Simulation summary

At the CCSD(T)//ωB97X-D3(BJ) level, gaseous MoCl6 (name: molybdenum hexachloride) (remark: not checked against measurements; a large triples correction) shows an adiabatic ionisation potential (AIP) for forming the rearranged cation of 9.21 eV, a vertical electron affinity of 4.50 eV, an adiabatic electron affinity E$_{ea}$ of 4.77 eV and an E(neutral) − E(anion) at the anion's equilibrium geometry of 4.75 eV.
According to optB88-vdW//rev-vdW-DF2, cyclo-CCH(O)CHCHCH adsorbed on Cu(111) (remark: the same calculation in rev-vdW-DF2 missed its lab check) has a ΔE$_{f}$ (vs. H$_{2}$O(g), CH$_{4}$(g), H$_{2}$(g)) of 7.33 eV.